Calculated properties

r2SCAN gives Au2Cd3 in P-3m1 a lowest ω_opt(Γ) (< 0 if imaginary) of 53.83 cm-1. HSEsol gives ZnYSn2 in P4/mmm a lowest ω_opt(Γ) (< 0 if imaginary) of 78.26 cm-1. HSE06 gives CsK2RbAu2P2 in Pm ((001) in-plane biaxial strain of +1%) a lowest ω_opt(Γ) (< 0 if imaginary) of 28.43 cm-1. HSE06 predicts that Zn2SiO4 in Imma has a lowest ω_opt(Γ) (< 0 if imaginary) of 104.0 cm-1.